## Mg3BeAl4Si4C9 [Cmcm], start: r²SCAN, carriers: electrons
G0W0 from r2SCAN, with spin-orbit coupling where it matters, averaged at 300 K results
average electron effective mass (G0W0): 0.31 m₀

## Mg3CdZn2As4 [P42mc], start: r²SCAN, carriers: electrons
G0W0 from r2SCAN, with spin-orbit coupling where it matters, averaged at 300 K, over all directions results
average electron effective mass (G0W0): 0.09 m₀